Calculated properties

According to PBEsol0+SOC, neutral interstitial germanium in Ge3Si4 (R-3m) (42-atom host supercell) has a theoretical widest gap near the Fermi level of 0.838 eV and a theoretical gap between filled and empty levels of 0.838 eV.

At the DFT (LDA) level, Co3Ni5Cu2 (P3m1) shows a density of states within about 0.4 eV of the Fermi level of 1.153 states/eV per atom, a spin polarisation near the Fermi level of -62.97 % and a largest spin moment on one atom of 1.639 μB.

According to hybrid DFT (HSE06), the (001) surface of ErVO4 (I41/a) (11.0 Å thin film) has a net magnetic moment of 0.50 μB per atom.

At the DFT (r2SCAN) level, Fe4Pd4Ni (I4/mmm) shows a lattice constant a of 8.190 Å, a lattice constant c of 3.585 Å, a density of 9.774 g/cm³, a mean distance to the nearest neighbour of 2.613 Å and a shortest distance between two atoms of 2.610 Å.